Calculated properties

Within r2SCAN+rVV10, F2OTe in P41 is found to have a ρ of 5.14 g/cm³ and a cohesive energy (E_coh) of 3.65 eV/atom.
Within r2SCAN+rVV10, Bi2KNa5 in R-3m is found to have a ρ of 4.17 g/cm³, a decomposition energy (negative if stable) of 7 meV/atom and a cohesive energy (E_coh) of 1.97 eV/atom.
ReTaTe2 in P-6 was studied in r2SCAN+rVV10, where its ρ equals 9.47 g/cm³, its cohesive energy (E_coh) equals 5.54 eV/atom and its D(EF) equals 0.544 per eV per atom.
Within r2SCAN+U, CoO2Rb in Ama2 is found to have a ρ of 4.00 g/cm³ and a decomposition energy (negative if stable) of 23 meV/atom. In experiments on CoO2Rb (orthorhombic, Pbca), the density is 4.46 g/cm³ (powder, directly measured, not X-ray density).
Br4K2Mg in I4/mmm was studied in DFT (r2SCAN), where its ρ equals 3.07 g/cm³, its decomposition energy (negative if stable) equals 30 meV/atom and its cohesive energy (E_coh) equals 3.10 eV/atom.
BaNaO3Tl in C2/c was studied in r2SCAN+rVV10, where its ρ equals 7.13 g/cm³, its decomposition energy (negative if stable) equals 1 meV/atom and its cohesive energy (E_coh) equals 4.16 eV/atom.
Within DFT (PBE), AlB2-type YB2 in P6/mmm is found to have a ρ of 5.06 g/cm³, a decomposition energy (negative if stable) of -4 meV/atom, a cohesive energy (E_coh) of 6.14 eV/atom and a D(EF) of 0.32 per eV per atom. In experiments on it, the density is 5.07 g/cm³ (AlB2 type, X-ray density).
CaO6Sr3Ti in R-3c was studied in DFT (r2SCAN), where its ρ equals 4.73 g/cm³, its decomposition energy (negative if stable) equals 26 meV/atom and its cohesive energy (E_coh) equals 5.88 eV/atom.
Within DFT (PBE), In3Pd5 in Pbam is found to have a ρ of 10.55 g/cm³, a decomposition energy (negative if stable) of 0 meV/atom, a cohesive energy (E_coh) of 3.70 eV/atom and a D(EF) of 0.44 per eV per atom.
NaO2V in R-3m was studied in DFT (r2SCAN), where its ρ equals 4.27 g/cm³.
Within DFT (r2SCAN), GeLu2O6Zn in P21/c is found to have a ρ of 9.01 g/cm³, a decomposition energy (negative if stable) of 39 meV/atom and a cohesive energy (E_coh) of 5.92 eV/atom.
GaNNb2 in P63/mmc was studied in DFT (r2SCAN), where its ρ equals 8.10 g/cm³, its decomposition energy (negative if stable) equals 82 meV/atom, its cohesive energy (E_coh) equals 5.93 eV/atom and its D(EF) equals 0.28 per eV per atom.
Within r2SCAN+rVV10, O8Rb2SbSc2Sm in P-1 is found to have a ρ of 4.52 g/cm³.
Within DFT (PBE), Cu2ILa2 in P63/mmc is found to have a ρ of 6.32 g/cm³, a cohesive energy (E_coh) of 3.97 eV/atom and a D(EF) of 0.76 per eV per atom.
LaNaO6WZn in C2/m was studied in DFT (r2SCAN), where its ρ equals 6.95 g/cm³, its decomposition energy (negative if stable) equals 22 meV/atom and its cohesive energy (E_coh) equals 5.75 eV/atom.
Within r2SCAN+D4, (SOCl2)(POCl3) in P1 is found to have a ρ of 2.02 g/cm³ and a decomposition energy (negative if stable) of 9 meV/atom.
Within r2SCAN+rVV10, CaMg2Mn6P6 in R-3 is found to have a ρ of 3.73 g/cm³, a decomposition energy (negative if stable) of 29 meV/atom and a cohesive energy (E_coh) of 3.94 eV/atom.
Within DFT (r2SCAN), BCoFe in P4/mbm is found to have a ρ of 7.84 g/cm³, a decomposition energy (negative if stable) of 47 meV/atom, a cohesive energy (E_coh) of 5.40 eV/atom and a D(EF) of 0.68 per eV per atom.
Mg2Rh3Sr in P6/mmm was studied in DFT (r2SCAN), where its ρ equals 6.56 g/cm³, its decomposition energy (negative if stable) equals 117 meV/atom, its cohesive energy (E_coh) equals 3.86 eV/atom and its D(EF) equals 0.67 per eV per atom.
Within r2SCAN+rVV10, Mn5Fe2S8 in P-42m is found to have a ρ of 3.39 g/cm³ and a cohesive energy (E_coh) of 4.33 eV/atom.
Within DFT (LDA), BaSn2 in I41/amd is found to have a ρ of 6.15 g/cm³ and a D(EF) of 0.44 per eV per atom.
AsBePd in P4/nmm was studied in DFT (r2SCAN), where its ρ equals 7.46 g/cm³, its decomposition energy (negative if stable) equals 261 meV/atom, its cohesive energy (E_coh) equals 3.76 eV/atom and its D(EF) equals 0.32 per eV per atom.
GaNi2 in P63/mmc was studied in DFT (r2SCAN), where its ρ equals 9.05 g/cm³, its decomposition energy (negative if stable) equals 32 meV/atom, its cohesive energy (E_coh) equals 4.35 eV/atom and its D(EF) equals 0.39 per eV per atom.
AlGa4Mn5 in P4/mmm was studied in DFT (r2SCAN), where its ρ equals 6.85 g/cm³, its decomposition energy (negative if stable) equals 1 meV/atom, its cohesive energy (E_coh) equals 3.36 eV/atom and its D(EF) equals 0.34 per eV per atom.
O8Si3Ti in P3221 was studied in DFT (r2SCAN), where its ρ equals 2.59 g/cm³, its decomposition energy (negative if stable) equals 44 meV/atom and its cohesive energy (E_coh) equals 6.50 eV/atom.
HfI6RbZr2 in P-1 (ISPIN = 1) was studied in r2SCAN+D3, where its ρ equals 5.72 g/cm³.
Within DFT (r2SCAN), Cs3F5Pb in Pm is found to have a ρ of 5.23 g/cm³, a decomposition energy (negative if stable) of 31 meV/atom and a cohesive energy (E_coh) of 3.77 eV/atom.
CsPbScSe3 in Cmcm was studied in r2SCAN+rVV10, where its ρ equals 4.98 g/cm³, its decomposition energy (negative if stable) equals 112 meV/atom and its cohesive energy (E_coh) equals 4.06 eV/atom.
AuIn3Sr in I4mm was studied in DFT (r2SCAN), where its ρ equals 7.92 g/cm³, its decomposition energy (negative if stable) equals -27 meV/atom, its cohesive energy (E_coh) equals 3.05 eV/atom and its D(EF) equals 0.38 per eV per atom.
lutetium borate (LuBO3) in Cm was studied in DFT (r2SCAN), where its ρ equals 7.51 g/cm³, its decomposition energy (negative if stable) equals 88 meV/atom and its cohesive energy (E_coh) equals 7.05 eV/atom. Experimentally, LuBO3 (phase not stated) has a density of 6.9 g/cm³.
Within r2SCAN+rVV10, lithium ozonide (LiO3) in Imm2 is found to have a ρ of 2.41 g/cm³ and a cohesive energy (E_coh) of 3.25 eV/atom.
Within DFT (r2SCAN), B2Ni2Th in C2/c is found to have a ρ of 9.59 g/cm³, a decomposition energy (negative if stable) of 28 meV/atom, a cohesive energy (E_coh) of 6.05 eV/atom and a D(EF) of 0.52 per eV per atom.